{"formula": "TiHfCa₂As₄", "sg": "P2/m", "xc": "r2SCAN", "formation energy [eV/atom]": -1.3}
{"formula": "Au₃Nb₁₂Ta", "sg": "Pmmm", "xc": "r2SCAN", "formation energy [eV/atom]": -0.1}
{"formula": "PuRbBr₅", "sg": "C2/c", "xc": "r²SCAN+rVV10", "formation energy [eV/atom]": -1.7}
{"formula": "AuSi", "sg": "C2/m", "xc": "r2SCAN", "formation energy [eV/atom]": 0.0}
{"formula": "CrAsSe", "sg": "P2₁3", "xc": "r2SCAN", "formation energy [eV/atom]": -0.5}
{"formula": "MgZnS2", "sg": "Cm", "xc": "r2SCAN", "formation energy [eV/atom]": -1.3}
{"formula": "C₁₀H₁₂O₂S₄W", "sg": "P1̄", "xc": "r²SCAN+rVV10", "formation energy [eV/atom]": -0.2}
{"formula": "ScV2Al4", "sg": "I4/mmm", "xc": "r2SCAN", "formation energy [eV/atom]": -0.4}
{"formula": "Cr₅P₄O₁₆", "sg": "P1̄", "xc": "r²SCAN+U", "formation energy [eV/atom]": -2.4}
{"formula": "RhRuZr₂", "sg": "P4/mmm", "xc": "r2SCAN", "formation energy [eV/atom]": -0.7}
{"formula": "LiK₂RbH₄", "sg": "Cmcm", "xc": "r2SCAN", "formation energy [eV/atom]": -0.3}
{"formula": "CmNi₂Pt₃", "sg": "P6/mmm", "xc": "r2SCAN", "formation energy [eV/atom]": -0.6}